Ca1 Cd1 S3 Zn1 (P3m1, trigonal) was studied in HSE, where its computed band gap equals 2.4 eV.
Within DFT-LDA, Cr1 Fe1 Pd1 Pt1 (Pmm2, orthorhombic) (sheared by +3.38% between the [001] and [010] axes) is found to have a computed band gap of 0.0 eV.